DFT results

Q: What does LDA give for PtNbTa₃ [Cm] (remark: doubtful: it includes the strain energy of another functional's geometry)?
A: The energy relative to the composition-weighted average of Ta₄Pt and Nb₄Pt in their I4/m forms is -1.771 meV atom⁻¹.